Calculated properties

Np2I8Br in P1, no. 1; r²SCAN+rVV10; formation energy per atom -0.97 eV per atom
A-site-ordered perovskite PrCu3Ru4O12; r²SCAN; distance between the nearest copper and oxygen atoms 1.93 Å; distance between the nearest ruthenium and oxygen atoms 2.00 Å; distance between the nearest praseodymium and oxygen atoms 2.63 Å
Ni2InSn in Pmm2, no. 25; r²SCAN; Fermi-level density of states g(EF) in the presence of SOC 0.52 per eV per atom
C10H14MnO12 in C2/c, no. 15; r²SCAN+U+rVV10; magnetic moment 0.14 μB per atom